1. Ga3Hf5 in I4/mcm: r2SCAN meta-GGA bulk modulus 125 GPa
2. Mn2FeAl3 in P4/mmm: r2SCAN meta-GGA bulk modulus 123 GPa